DFT results

ωB97M-V/SMD//B3LYP-D4 with no outer waters gives aqueous-phase [Y(C4H4O6)(H2O)5]+ (dodecahedral, singlet, ligand bound by 1 alcohol OH and 2 carboxyl O, protonated at alcohol O and coordinated alcohol O; ligand, in any protonation state: L-tartrate) a minimum Wiberg bond order between Y and a carboxyl O of the ligand of 0.40, a max WBI(Y–O_carboxyl) of 0.42, a Wiberg bond order from Y to the ligand's alcohol OH of 0.27, a WBI_min(Y–OH2) of 0.29 and a max. WBI(Y–OH2) of 0.32.

ωB97M-V/SMD//B3LYP-D4 with no outer waters predicts that aqueous-phase [Y(C6H5O7)(H2O)5] (dodecahedral, singlet, ligand bound by 1 alcohol OH and 2 carboxyl O, protonated at coordinated alcohol O; ligand, in any protonation state: citrate) has a minimum Wiberg bond order between Y and a carboxyl O of the ligand of 0.40, a max WBI(Y–O_carboxyl) of 0.43, a Wiberg bond order from Y to the ligand's alcohol OH of 0.30, a WBI_min(Y–OH2) of 0.28 and a max. WBI(Y–OH2) of 0.31.